First-principles data

compound & space group & system & functional & remark & surface energy per unit area [J/m2] \\
\hline
In$_3$Au$_3$Sr (012) & No. 59 & - & r²SCAN & - & 0.76 \\
Ta$_2$BaKO$_6$ (211) & No. 225 & - & r2SCAN+rVV10 & - & 1.69 \\
Cr$_2$Nb$_2$C$_3$ (001) & No. 12 & no spin & GGA-PBEsol & - & 2.57 \\
LaAg2Bi2 & P4/nmm & (113) surface & r2SCAN+rVV10 & - & 0.55 \\
InSbS$_4$ (101) & No. 10 & - & r2SCAN+rVV10 & may be polar & 0.40 \\
AuPd (10$\bar{1}$1) & No. 166 & - & RPBE & - & 1.04 \\
V$_2$SiC (10$\bar{1}$0) & No. 194 & - & r²SCAN & - & 2.05 \\
La2Hg3O6 & R-3c & (01-12) surface & r²SCAN & - & 0.38 \\
SnAg$_2$Te$_2$Se (010) & No. 36 & - & r2SCAN+rVV10 & perhaps lowered by a distortion & 0.31 \\
α-rhombohedral boron (10$\bar{1}$1) & - & - & r²SCAN & may be polar & 2.39 \\
TaNdNaKO$_5$ (112) & No. 129 & - & r²SCAN & - & 0.76 \\
Ge5Te6 & C2 & (010) surface & r²SCAN & - & 0.12 \\
Mg4ZnSe5 & Cmc21 & (100) surface & r2SCAN+rVV10 & - & 0.57 \\
dibromodichlorosilane (10$\bar{1}$) & No. 15 & - & r2SCAN+rVV10 & - & 0.09 \\
Al$_3$Pd$_2$Y (21$\bar{3}$0) & No. 191 & - & r²SCAN & - & 1.60 \\
Ti$_8$CdCa$_3$F$_{40}$ (100) & No. 8 & - & r²SCAN & - & 0.18 \\
Rh$_3$Ni (30$\bar{3}$1) & No. 194 & - & r²SCAN & - & 2.31 \\
RuHg$_{12}$Mg$_3$S$_{16}$ (331) & No. 42 & - & r2SCAN+rVV10 & perhaps lowered by a distortion & 0.50 \\
TaNb7 & I4/mmm & (114) surface & r²SCAN & - & 2.27 \\
Ga$_2$Mn$_2$Si (10$\bar{1}$0) & No. 164 & - & r²SCAN & - & 1.35 \\
Fe$_4$Mn (012) & No. 69 & - & r²SCAN & - & 2.23 \\
SnAgYSb (102) & No. 129 & - & r²SCAN & - & 0.80 \\
Rh$_3$Ru$_2$FeTi$_2$B$_2$ (100) & No. 55 & - & r²SCAN & - & 2.59 \\
Si2BAs & I-42d & (102) surface & r²SCAN & - & 1.66 \\